Computed values

Calculations on an isolated sheet of VTeSe (space group #156) (1 ML) with PBE+D3(BJ) yield a mean distance to the nearest neighbour of 2.549 Å, a height between the outermost atoms of 3.324 Å and a lattice constant a of 3.426 Å.
With LDA, we obtain for an isolated sheet of ordered GeS0.5Se0.5 (space group #26) (4-layer stack) (remark: doubtful) an electron affinity of 3.72 eV.